Compound; System; Functional; Remark; ¹⁷O quadrupole coupling C_Q (eQV_zz/h) [MHz]
amorphous In-Ga oxide (In:Ga = 1:1); "O atom (bonded to 2 In and 2 Ga; 2.74 Å from the defect) at interstitial H (charge -1; as H on metal; nearest metals In at 1.9 Å, In at 2.3 Å, In at 2.7 Å, In at 3.2 Å and Ga at 3.4 Å)"; LAK on r²SCAN geometries; "such values missed their lab check; a learned potential made the glass; usually not the lowest form at this charge"; -2.27
a-In–Ga–Zn–O with cation ratio In:Ga:Zn = 3:1:1; "O atom (bonded to 3 In; 3.61 Å from the defect) at interstitial H (charge +1; as a hydroxyl; nearest metals In at 2.5 Å, Ga at 2.6 Å, In at 2.7 Å, In at 2.7 Å and In at 2.8 Å)"; HSE06 on r²SCAN geometries; "such values missed their lab check; a learned potential made the glass"; 4.90
amorphous InGaZnO4; O atom (bonded to 2 Ga and 1 Zn at 1.81 to 1.94 Å), defect-free, quenched sample 7; HSE06 on r²SCAN geometries; "such values missed their lab check; a learned potential made the glass"; 4.87
amorphous Ga-Zn-O with Ga:Zn = 1:1; O atom (bonded to 2 Ga and 2 Zn at 1.86 to 2.32 Å), defect-free, melt-quenched sample 2; HSE06 on r²SCAN geometries; "such values missed their lab check; a learned potential made the glass; the sign means little, as η is near 1"; -3.49